Calculated properties

compound, symmetry, system, theory, remark, result
"Mg/Rh(111) (single adatom, B step, triangular microfacet)", -, -, transition-state theory on RPBE with PBEsol's prefactor, the same calculation in r2SCAN+rVV10 missed its lab check on barriers, adatom jump rate per path on the terrace at 25 °C 1.3e+11 s⁻¹
dissociation of adsorbed MoO2I2 into adsorbed MoO2I and I on Mo/Si-terminated tetragonal MoSi2(110), -, -, harmonic transition-state theory on r2SCAN+rVV10//rev-vdW-DF2, the same calculation in rev-vdW-DF2 missed its lab check on barriers; it probably has a faster way to split, "200 °C forward rate constant, log10(k/s⁻¹) 10.2; 300 °C forward rate constant, log10(k/s⁻¹) 10.5; 400 °C forward rate constant, log10(k/s⁻¹) 10.8; log10(k_rev/s⁻¹) at 300 °C, per site at unit coverages 11.4; log10 of the probability of reaction per surface impingement from the gas at 300 °C 0.0"
near-interface Ga dangling bond with three N back-bonds at HfO2/GaN(0001), -, "0.7 Å into the GaN from interface 1, the Ga face, (0001), of GaN against HfO2, total charge 0, reaction: Ga• + H2O → Ga-OH + H", HISS, "one path at one site in one model; the end was held apart, and is no minimum; the released atom ends up bonded, not free; not checked against measurements", "EFS − E(DB⁰) − E(H2O, gas) 0.43 eV"
"hydroxylated anatase TiO2(001), with 4.7 terminal OH per nm²", -, "Ti atom (in C3H9O3Ti; bonded to 3 O, and to 2 O of the surface) of the adsorbed product of the step O-H* + Ti(OMe)4 → O-Ti(OMe)3* + MeOH, coverage 0.78 per nm²", r2SCAN ΔSCF on r2SCAN+rVV10 geometries, "its lab check passed, but had no case like this; the real surface's full reconstruction is left out; its calibration, in a metal, may not carry over; the product may have lower forms; less sure for a transition metal in a compound", "Ti 2p3/2 BE (vs. E_vac of the adsorbate-free surface, one-point calibration to experiment) 463.07 eV"
OsSi, Pm-3m, "free-standing 2.91 nm thick (110) film, 14 atomic layers", PBEsol on rescaled r2SCAN geometries, this method missed its lab check on elements' work functions, Φ 5.14 eV
Ti at the Σ9 (114)[1-10] symmetric tilt boundary in face-centred cubic Ir, -, "substitutional solute on the Ir site, 3.19 atoms nm⁻²", PBEsol + Landauer transport, the same calculation in r2SCAN missed its lab check on pure metals' clean boundaries; a lower structure may exist; may not be converged, change in specific resistance relative to the clean grain boundary 0.187 fΩ m²; areal resistance 0.730 fΩ m²; average probability of electron reflection 60.1 %; conductance per area from the Landauer formula 0.8238 ×10¹⁵ S/m²
(110) ZnF2, -, "reaction Zn* + 2 F* + 2 H2O(g) → Zn vacancy + Zn(OH)2(g) + 2 HF(g) at a top Zn atom (originally bonded to 5 F), 1.65 nm² surface cell", RPBE//r2SCAN+rVV10, r2SCAN+rVV10 missed its lab check on which materials etch, ΔE_overall per atom removed 2.45 eV
monoclinic zirconia, P2_1/c, "vacancy–Nb defect pair (V_Zr–Nb_Zr), charge -3, atom: Nb with 7 O at 1.81 to 2.40 Å, part of the defect", HSE06 ΔSCF on r2SCAN geometries, "such values missed their lab check, which had only other elements", ΔEB(Nb 3d) relative to Nb_Zr (q = +1) -1.18 eV
amorphous 2:3:1 indium-gallium-zinc oxide, -, "Ga atom (bonded to 5 O; 3.12 Å from the defect) at interstitial H (charge -1; as H on metal; nearest metals In at 1.9 Å, In at 1.9 Å, In at 2.8 Å, Ga at 3.0 Å and Ga at 3.1 Å)", r2SCAN, "not checked against measurements; a learned potential made the glass; usually not the lowest form at this charge; includes a lasting rearrangement of the glass; without the cell's charged background, about 0.2 eV higher per unit of positive charge; with the core hole its sign may differ", "initial-state gallium 1s core-electron binding energy minus its mean value in the film without defects -0.02 eV; Ga 1s binding energy shift without final-state effects, relative to the same atom in the absence of the defect 0.02 eV"
amorphous Ga-Zn oxide (Ga:Zn = 2:1), -, "Zn atom (bonded to 4 O; 3.02 Å from the defect) at an O vacancy holding two H (charge 0; as two H on metals; the missing O was bonded to 2 Ga and 2 Zn; nearest metals Zn at 1.7 Å, Ga at 2.0 Å, Ga at 2.2 Å, Zn at 2.4 Å and Zn at 3.5 Å)", r2SCAN, not checked against measurements; a learned potential made the glass; with the core hole its sign may differ, "initial-state zinc 1s core-electron binding energy minus its mean value in the film without defects 0.37 eV; Zn 1s binding energy shift without final-state effects, relative to the same atom in the absence of the defect -0.02 eV"
rock-salt magnesium oxide, -, "As substitutional on Mg (As_Mg), zero net charge, N↑ − N↓ = 1", r2SCAN + T-matrix and Boltzmann transport, this method missed its lab check; leaves out scattering by the defect's spin or reorientation, κ_lat(300 K) at a defect concentration of 1×10¹⁷ cm⁻³ 53.7 W/m·K; lattice thermal conductivity at 300 K for a defect concentration of 1 × 10¹⁸ cm⁻³ 53.3 W/m·K; κL at 300 K with 1 × 10¹⁹ defects/cm³ 50.0 W/m·K; 300 K lattice thermal conductivity at a defect density of 1E20 cm-3 35.5 W/m·K; lattice part of the thermal conductivity at 300 K with 1 × 10²¹ defects per cm³ 14.2 W/m·K
(10-10) LaCl3, -, "reaction LaH* + Cl* + H2(g) → LaH2* + HCl(g) at a top La atom (originally bonded to 8 Cl), 1.96 nm² surface cell", rev-vdW-DF2//r2SCAN+rVV10, not checked against measurements, ligand uptake energy (negative = exothermic) 2.21 eV
gas-phase dissociative electron attachment e⁻ + Zr(OMe)4(NCMe) → Zr(OMe)3(NCMe)⁻ + OCH3, -, NCMe: acetonitrile, B2GP-PLYP-D3(BJ)//ωB97X-D3(BJ), not checked against measurements, thermodynamic energy threshold E_thr at 0 K 2.81 eV
clean (10-10) surface of GaN, -, "surface N atom (bonded to 3 Ga, and to Al of the adsorbate; 0.1 Å above the adsorbate-free surface's top heavy atom) beside intact adsorbed AlMe2(OiPr), adsorbed at a surface density of 1.01 × 10¹⁴ per cm²", HSE06 ΔSCF on r2SCAN+rVV10 geometries, "its lab check passed, but had no case like this; at best metastable, as a reacted form is lower", "N 1s BE (vs. E_vac of the adsorbate-free surface, one-point calibration to experiment) 401.95 eV; XPS chemical shift of N 1s from the substrate component 0.16 eV"
gas-phase ligand-exchange reaction SiH2I2 + In(CH3)3 → SiHI2CH3 + InH(CH3)2, -, -, transition-state theory with Eckart tunneling on PW6B95-D3(BJ)//ωB97X-D3(BJ), "not checked against measurements; part of the path wasn't followed, so the barrier may be higher", log10 of the bimolecular rate constant in cm³/(molecule·s) at 100 °C (high-pressure limit) -25.8; log10 of the bimolecular rate constant in cm³/(molecule·s) at 200 °C (high-pressure limit) -23.8; log10 of the bimolecular rate constant in cm³/(molecule·s) at 300 °C (high-pressure limit) -22.4; log10 of the bimolecular rate constant in cm³/(molecule·s) at 400 °C (high-pressure limit) -21.4
amorphous SiO2 with 4.1 OH per nm², -, "reaction O-H* + O-Cu(hfac)* → (O)2Cu* + Hhfac (later ligand exchange; following O-H* + Cu(hfac)2 → O-Cu(hfac)* + Hhfac; the grafted Cu is bonded to one O and one OH of the surface), 1.45 nm² cell", RPBE//r2SCAN+rVV10, not checked against measurements; may be largely strain; one patch of a glass that a learned potential made, reaction energy to the separated products 1.02 eV; surface reaction energy excluding product desorption 1.53 eV; desorption energy of the volatile product -0.51 eV
(110) SrTiO3/SrZrO3 perovskite SL, -, "alternating 3 and 1 cation layers, zero stress, P21, pseudocubic a ≤ b, monodomain at 0 K, clamped", r2SCAN+rVV10 with PBEsol's Born charges and ε∞, "this method missed its lab check; the cell is polar, so this may be a frozen ferroelectric's response; omits the quantum motion that keeps real SrTiO3 non-polar", smallest principal value of the zero-frequency dielectric tensor 38.3; second-largest eigenvalue of the total (electronic + ionic) dielectric tensor 85.4; largest principal zero-frequency dielectric constant 131
amorphous Ta3N5 network, -, "reaction Ta-N + NH3 → Ta-NH2 + H-N of one molecule with one Ta-N bond, one representative bond of length 2.04 Å between the attacked Ta (bound to 6 N) and the departing N (bound to 4 Ta, at 99°, 112° and 127° to the bond)", rev-vdW-DF2 on r2SCAN+rVV10 geometries, "barely checked against measurements; a learned potential made the glass; other bonds change too; probably about 0.2 eV too low, to judge by coupled cluster on molecules; the search is unsure in glasses with a metal; includes the molecule's move from another atom, where it may react more easily; the attacked bond doesn't fully break", activation energy relative to the molecule's lowest-energy state next to the bond 3.30 eV
amorphous InGaZnO4 with 6.9 OH/nm², -, "band of the bend of OH bonded to two Zn (the highest in wavenumber of 3 such; one mode per cell) at the reacting site before the step O-MoO2Cl* + H2O → O-MoO2(OH)* + HCl (earlier: MoO2Cl2 binds at O-H and loses Cl as HCl), cell area 1.2 nm²", rev-vdW-DF2, "such values missed their lab check in r2SCAN+rVV10; one small patch, and a learned potential made the glass", harmonic wavenumber 972 cm-1
B1-phase ZnO with Na occupying 8.33% and Y occupying 8.33% of cation sites, -, "relaxed lattice parameters and positions (zero stress), one Zn40Na4Y4O48 SQS, no configurational averaging", r2SCAN, the same calculation in r2SCAN+rVV10 missed its lab check, energy relative to the wurtzite phase 95.7 meV per formula unit
amorphous In-Ga-Zn oxide (In:Ga:Zn = 1:3:2), -, "Zn atom (bonded to 4 O and 1 H; to 5 O without the defect; 1.93 Å from the defect) at an O vacancy holding two H (charge 0; as two H on metals; the missing O was bonded to 2 Ga and 2 Zn; nearest metals Zn at 1.9 Å, Ga at 2.0 Å, Ga at 2.1 Å, Zn at 2.4 Å and Zn at 3.4 Å)", r2SCAN, such values missed their lab check; a learned potential made the glass, ⁶⁷Zn quadrupolar coupling constant C_Q -12.9 MHz; quadrupolar asymmetry 0.69
Al2O3 on the As-terminated (001) face of In0.5Ga0.5As, -, Al atom (bonded to 3 O at 1.82 to 1.90 Å and 2 Al at 2.66 to 2.83 Å; 1.2 Å from the defect's centre; 3.7 Å into the amorphous Al2O3 from the interface) at an O vacancy (charge 0; 2.8 Å into the amorphous Al2O3 from the interface) in a stack, r2SCAN ΔSCF on HSE06 geometries, "atoms' shifts narrowly missed their lab check; one small model of the interface; the alloy is an ordered stand-in; without the defect, a final state kept from drawing electrons into an empty level; a final state kept from drawing electrons into an empty level; the frozen core made Al's shifts 12% off in test molecules; not converged with the cell's size", XPS binding-energy shift of Al 2p from the same atom's defect-free value -1.22 eV
rhombohedral lanthanum aluminate, R-3c, Li substitutional on La (Li_La), r2SCAN, -, unpaired electron count at charge 0 0.0; unpaired electron count at charge -1 1; unpaired electron count at charge -2 0.0
the reaction RuCl2(CO)3* → RuCl2(CO)2* + CO* on Ru/Si-terminated CsCl-type RuSi(110) precovered with 6.2 CH3 per nm², -, 0.97 nm² cell, RPBE//rev-vdW-DF2, "the surface itself rearranges; the layer rearranges into a higher form than its reference, and a lower one may exist", "apparent activation energy relative to the gas-phase reactant 2.34 eV; coverage-induced shift of the transition-state energy from its clean-surface value, both relative to the gas phase 3.17 eV"